DFT results

According to r²SCAN, Sr$_{2}$NbN$_{3}$ (C2/c, no. 15) has a strongest infrared line wavenumber of 700 cm^-1, an absolute infrared intensity of the most intense band of 1978 km/mol, a total IR intensity of 7227 km/mol and a highest longitudinal-optic (LO) polar mode frequency of 916 cm^-1.
At the r²SCAN level, Cu2CdSiS4 (I-42m) shows a strongest infrared line wavenumber of 478 cm^-1, an absolute infrared intensity of the most intense band of 1116 km/mol, a total IR intensity of 2317 km/mol and a highest longitudinal-optic (LO) polar mode frequency of 532 cm^-1.
According to r²SCAN+U and HSE06, NiCr2O4 (Ima2) has a strongest infrared line wavenumber of 489 cm^-1, an absolute infrared intensity of the most intense band of 961 km/mol, a total IR intensity of 4453 km/mol and a highest longitudinal-optic (LO) polar mode frequency of 722 cm^-1.
At the r²SCAN+rVV10 and r²SCAN level, Cd$_{5}$SeS$_{4}$ (R3m, no. 160) shows a strongest infrared line wavenumber of 232 cm^-1, an absolute infrared intensity of the most intense band of 1402 km/mol, a total IR intensity of 2588 km/mol and a highest longitudinal-optic (LO) polar mode frequency of 299 cm^-1.
At the r²SCAN level, double perovskite LiLa$_{2}$NbO$_{6}$ shows a strongest infrared line wavenumber of 262 cm^-1, an absolute infrared intensity of the most intense band of 1108 km/mol, a total IR intensity of 10955 km/mol and a highest longitudinal-optic (LO) polar mode frequency of 671 cm^-1.
According to r²SCAN+rVV10 and r²SCAN, orthorhombic silicon diarsenide (Pbam, no. 55) has a strongest infrared line wavenumber of 378 cm^-1, an absolute infrared intensity of the most intense band of 124 km/mol, a total IR intensity of 301 km/mol and a highest longitudinal-optic (LO) polar mode frequency of 445 cm^-1.
At the r²SCAN and HSE06 level, CuMg5O6 (C2/m) shows a strongest infrared line wavenumber of 428 cm^-1, an absolute infrared intensity of the most intense band of 2227 km/mol, a total IR intensity of 7219 km/mol and a highest longitudinal-optic (LO) polar mode frequency of 714 cm^-1.
According to r²SCAN+rVV10 and r²SCAN, C$_{12}$H$_{12}$N$_{10}$O$_{10}$S$_{2}$Zn (P$\bar{1}$, no. 2) has a strongest infrared line wavenumber of 1318 cm^-1, an absolute infrared intensity of the most intense band of 1946 km/mol, a total IR intensity of 13698 km/mol and a highest longitudinal-optic (LO) polar mode frequency of 3273 cm^-1.
At the r²SCAN+rVV10 and r²SCAN level, stannous sulfate (Pnma, no. 62) shows a strongest infrared line wavenumber of 1025 cm^-1, an absolute infrared intensity of the most intense band of 1458 km/mol, a total IR intensity of 4828 km/mol and a highest longitudinal-optic (LO) polar mode frequency of 1245 cm^-1.
At the r²SCAN level, SrZrTeO6 (P312) shows a strongest infrared line wavenumber of 442 cm^-1, an absolute infrared intensity of the most intense band of 2271 km/mol, a total IR intensity of 6771 km/mol and a highest longitudinal-optic (LO) polar mode frequency of 719 cm^-1.
According to r²SCAN, A-type dysprosia has a strongest infrared line wavenumber of 220 cm^-1, an absolute infrared intensity of the most intense band of 1605 km/mol, a total IR intensity of 3964 km/mol and a highest longitudinal-optic (LO) polar mode frequency of 631 cm^-1.
According to r²SCAN+rVV10 and HSE06, MnSbSe$_{2}$I (C2/m, no. 12) has a strongest infrared line wavenumber of 112 cm^-1, an absolute infrared intensity of the most intense band of 478 km/mol, a total IR intensity of 1585 km/mol and a highest longitudinal-optic (LO) polar mode frequency of 231 cm^-1.
According to r²SCAN+U and HSE06, Mn$_{2}$Sn$_{3}$O$_{8}$ (C2/m, no. 12) has a strongest infrared line wavenumber of 451 cm^-1, an absolute infrared intensity of the most intense band of 1374 km/mol, a total IR intensity of 7842 km/mol and a highest longitudinal-optic (LO) polar mode frequency of 678 cm^-1.
According to r²SCAN+U and HSE06, Rb$_{5}$Fe$_{3}$O$_{6}$ (I$\bar{4}$2d, no. 122) has a strongest infrared line wavenumber of 608 cm^-1, an absolute infrared intensity of the most intense band of 1661 km/mol, a total IR intensity of 5948 km/mol and a highest longitudinal-optic (LO) polar mode frequency of 722 cm^-1.
At the r²SCAN level, orthorhombic perovskite NdRhO$_{3}$ shows a strongest infrared line wavenumber of 561 cm^-1, an absolute infrared intensity of the most intense band of 748 km/mol, a total IR intensity of 3417 km/mol and a highest longitudinal-optic (LO) polar mode frequency of 628 cm^-1.
At the r²SCAN level, Ruddlesden–Popper Nd$_{2}$Ti$_{2}$O$_{5}$S$_{2}$ shows a strongest infrared line wavenumber of 201 cm^-1, an absolute infrared intensity of the most intense band of 5701 km/mol, a total IR intensity of 20357 km/mol and a highest longitudinal-optic (LO) polar mode frequency of 1027 cm^-1.
According to r²SCAN, NaTiO(AsO4) (P21/c) has a strongest infrared line wavenumber of 601 cm^-1, an absolute infrared intensity of the most intense band of 2253 km/mol, a total IR intensity of 9029 km/mol and a highest longitudinal-optic (LO) polar mode frequency of 941 cm^-1.
At the r²SCAN level, RhSi$_{2}$O(PO$_{4}$)$_{3}$ (P321, no. 150) shows a strongest infrared line wavenumber of 1042 cm^-1, an absolute infrared intensity of the most intense band of 4247 km/mol, a total IR intensity of 17660 km/mol and a highest longitudinal-optic (LO) polar mode frequency of 1289 cm^-1.
According to r²SCAN, Sr$_{5}$Si$_{2}$N$_{6}$ (C2/c, no. 15) has a strongest infrared line wavenumber of 806 cm^-1, an absolute infrared intensity of the most intense band of 2355 km/mol, a total IR intensity of 12848 km/mol and a highest longitudinal-optic (LO) polar mode frequency of 889 cm^-1.
At the r²SCAN+U and HSE06 level, MgCo$_{2}$Mn$_{2}$O$_{8}$ (Imm2, no. 44) shows a strongest infrared line wavenumber of 478 cm^-1, an absolute infrared intensity of the most intense band of 1639 km/mol, a total IR intensity of 9061 km/mol and a highest longitudinal-optic (LO) polar mode frequency of 739 cm^-1.
According to r²SCAN, Ca$_{3}$Ga$_{2}$P$_{4}$ (C2/c, no. 15) has a strongest infrared line wavenumber of 271 cm^-1, an absolute infrared intensity of the most intense band of 1308 km/mol, a total IR intensity of 5280 km/mol and a highest longitudinal-optic (LO) polar mode frequency of 387 cm^-1.
At the r²SCAN level, Ca$_{5}$Ge$_{2}$N$_{6}$ (C2/c, no. 15) shows a strongest infrared line wavenumber of 688 cm^-1, an absolute infrared intensity of the most intense band of 1736 km/mol, a total IR intensity of 12840 km/mol and a highest longitudinal-optic (LO) polar mode frequency of 811 cm^-1.
According to r²SCAN, rutile stannic oxide (P4$_{2}$/mnm, no. 136) has a strongest infrared line wavenumber of 598 cm^-1, an absolute infrared intensity of the most intense band of 896 km/mol, a total IR intensity of 2250 km/mol and a highest longitudinal-optic (LO) polar mode frequency of 743 cm^-1.
According to r²SCAN, Ba$_{2}$Pd(PO$_{4}$)$_{2}$ (C2/m, no. 12) has a strongest infrared line wavenumber of 904 cm^-1, an absolute infrared intensity of the most intense band of 2716 km/mol, a total IR intensity of 7965 km/mol and a highest longitudinal-optic (LO) polar mode frequency of 1159 cm^-1.
According to r²SCAN, BaZnB2O5 (C2) has a strongest infrared line wavenumber of 1349 cm^-1, an absolute infrared intensity of the most intense band of 2294 km/mol, a total IR intensity of 6344 km/mol and a highest longitudinal-optic (LO) polar mode frequency of 1472 cm^-1.
According to r²SCAN, AgZnAlF$_{6}$ (P$\bar{3}$1c, no. 163) has a strongest infrared line wavenumber of 575 cm^-1, an absolute infrared intensity of the most intense band of 750 km/mol, a total IR intensity of 2281 km/mol and a highest longitudinal-optic (LO) polar mode frequency of 657 cm^-1.
According to r²SCAN+rVV10 and r²SCAN, (H$_{3}$O)Al(H$_{5}$O$_{2}$)F$_{5}$·2H$_{2}$O (Pc, no. 7) has a strongest infrared line wavenumber of 1029 cm^-1, an absolute infrared intensity of the most intense band of 3277 km/mol, a total IR intensity of 30511 km/mol and a highest longitudinal-optic (LO) polar mode frequency of 3520 cm^-1.
At the r²SCAN+rVV10 and r²SCAN level, K$_{2}$NiAs$_{2}$ (Cmcm, no. 63) shows a strongest infrared line wavenumber of 100 cm^-1, an absolute infrared intensity of the most intense band of 71.5 km/mol, a total IR intensity of 472 km/mol and a highest longitudinal-optic (LO) polar mode frequency of 337 cm^-1.
At the r²SCAN+rVV10 and r²SCAN level, HgCd$_{7}$Te$_{8}$ (F$\bar{4}$3m, no. 216) shows a strongest infrared line wavenumber of 142 cm^-1, an absolute infrared intensity of the most intense band of 1162 km/mol, a total IR intensity of 1996 km/mol and a highest longitudinal-optic (LO) polar mode frequency of 164 cm^-1.
According to r²SCAN, α-silver antimony sulfide (C2/c, no. 15) has a strongest infrared line wavenumber of 278 cm^-1, an absolute infrared intensity of the most intense band of 288 km/mol, a total IR intensity of 1159 km/mol and a highest longitudinal-optic (LO) polar mode frequency of 336 cm^-1.
According to r²SCAN+U and HSE06, nickel tellurite (Pnma, no. 62) has a strongest infrared line wavenumber of 599 cm^-1, an absolute infrared intensity of the most intense band of 659 km/mol, a total IR intensity of 3756 km/mol and a highest longitudinal-optic (LO) polar mode frequency of 728 cm^-1.
According to r²SCAN+rVV10 and r²SCAN, KZnAs (P6$_{3}$/mmc, no. 194) has a strongest infrared line wavenumber of 245 cm^-1, an absolute infrared intensity of the most intense band of 423 km/mol, a total IR intensity of 537 km/mol and a highest longitudinal-optic (LO) polar mode frequency of 272 cm^-1.